Calculated properties

Crystal; Case; Functional; Remark; Result
α-SiO2 (cristobalite) (101) functionalized with 4.9 NH2 groups per nm²; "etch step (*O)SiF3 + HCl(g) → *OH + SiClF3(g) (HCl breaking the last Si-O back bond; once the site has reacted with 2 HF), 1.63 nm² supercell"; HSE06-D3(BJ)//r²SCAN+rVV10 with a CCSD(T) cluster correction; "not checked against measurements; a proton is already shared or passed in the adsorbed state; the surface is metastable, as it has a lower form"; initial-state adsorption energy Ead (negative for binding) -0.74 eV
Ge(100)-(2×1), with one H on each dimer atom; etch step (*Ge)2(*GeH)GeH + H2O(g) → (*Ge)2GeH(OH) + *GeH2 (H2O breaking the Ge-Ge dimer bond), 1.28 nm² cell; HSE06-D3(BJ)//r²SCAN+rVV10 with a ωB97M-V cluster correction; not checked against measurements; initial-state adsorption energy Ead (negative for binding) -0.23 eV
clean Si(111)-2×2 with adatoms; "reaction PH2C(CH3)3(g) → PH2* + C(CH3)3* (dissociative adsorption; PH2 goes to the Si rest atom and C(CH3)3 to the Si adatom) at an adatom and the nearest rest atom (bare Si and bare Si), 1.54 nm² cell"; r²SCAN+rVV10; "not checked against measurements; the surface has already gained unpaired spins"; pre-reaction adsorption energy, negative when bound -1.19 eV